orthorhombic Ti$_{3}$WPd$_{2}$ (No. 65)
functional: DFT-r2SCAN
unit cell dimension a: 4.427 Å
b: 13.15 Å
c: 3.215 Å
density: 9.585 g/cm3
nearest-neighbor distance averaged over all atoms: 2.695 Å
shortest bond length from Pd to its first coordination sphere: 2.739 Å

triclinic Ir$_{4}$BiSb$_{3}$P$_{4}$ (No. 1)
functional: DFT-PBEsol
bulk modulus B: 162 GPa

rhombohedral Ba$_{2}$OS (No. 166)
functional: DFT-HSE06
calculated smallest direct gap: 3.228 eV

orthorhombic Ba$_{2}$ScO$_{3}$ (No. 71), -0.75% [001] uniaxial strain
functional: DFT-HSE06
calculated bandgap: 0.00 eV